At the DFT (PBEsol) level, MgNi2Sb in Fm-3m shows a theoretical energy gap of 0.00 eV. According to r2SCAN meta-GGA, Na2HgTe2 in P21/m has a mean density of states in a window of roughly ±0.2 eV centred on EF of 0.300 states/eV per atom. At the DFT (PBEsol) level, Li2CdSiSe4 in I-4 shows a second-order elastic constant C13 of 31.66 GPa, a second-order elastic constant C33 of 47.79 GPa, a second-order elastic constant C44 of 20.41 GPa, a ν_VRH of 0.329, a polycrystalline P-wave velocity of 3.637 km/s and an isotropic aggregate VS of 1.837 km/s. At the PET-MAD-S 1.6 (machine-learned potential) level, Cs5H3F2 in C2/m (-1.2% (001) biaxial strain) shows an energy difference ΔE with respect to the unstrained lattice of 0.739 meV atom⁻¹ and a mean in-plane normal stress in the tension-positive convention of -0.340 GPa. According to DFT (PBEsol), Rb2GaF5 in P4/mmm has a static dielectric constant ε0 of 6.4. According to r2SCAN+SOC, Ba2Br5 in Ibam (-2.25% (001) biaxial strain) has a theoretical energy gap of 0.00 eV. According to WC, LiCaAs in P4/nmm has a volume of 27.5 Å³ per atom. At the r2SCAN meta-GGA level, TlIn4I5 in Immm shows a volume of 42.7 Å³ per atom. According to DFT (PBEsol), Ti3AlN in P4/mbm (at the lattice parameters of Ti3GaN) (remark: doubtful) has an electrical resistivity at 300 K of 86.0 μΩ·cm. At the PET-OMat-S (machine-learned potential) level, ZrTi2AlIn2 in I4/mmm shows a formation energy per atom of -0.28 eV atom⁻¹. At the HSEsol level, ordered Mg0.25Hg0.75Te in P-4m2 shows a theoretical energy gap of 0.54 eV. At the DFT (PBEsol) level, CuAgB2S2Se2 in C2 shows a directionally averaged hole effective mass (harmonic mean) of 0.726 m₀, an arithmetic mean of the Voigt and Reuss shear moduli of 35.49 GPa, a Young's modulus (Voigt–Reuss–Hill average) of 95.44 GPa, a highest phonon frequency at q = 0 for the cell used in the calculation of 642.4 cm⁻¹, a CuBSSe–AgBSSe mixing energy (I212121 endmembers as reference) of 25.88 meV atom⁻¹ and a ν_VRH of 0.345. At the r2SCAN meta-GGA level, CuAl2 in P2/m shows a ρ of 4.601 g/cm³, a mean nearest-neighbour (NN) spacing of 2.607 Å, a lattice constant a of 4.692 Å, a lattice parameter b of 2.752 Å, a unit-cell edge length c of 6.575 Å and a conventional-cell β of 92.29 degrees. When CuAl2 (I4/mcm) is measured, the density is 4.35 g/cm³. At the DFT (PBEsol) level, CSi4 in Imm2 shows a mean density of states in a window of roughly ±0.2 eV centred on EF of 0.069 states/eV per atom. At the DFT-LDA level, RbKSe6 in C2/m shows a volume of 28.0 Å³ per atom. According to DFT (PBEsol), In3Ga3Sb2As3P in Cm has a formation energy per atom of -0.16 eV atom⁻¹.